Calculated properties

CuAu-ordered CuGaS2 (P-4m2) | DFT-LDA | calculated band gap: 0.74 eV; vs experiment: CuGaS2 (chalcopyrite, I-42d): band gap = 2.54 eV (single crystal, 10 K, A-exciton series limit, E parallel c, exciton reflectivity spectra)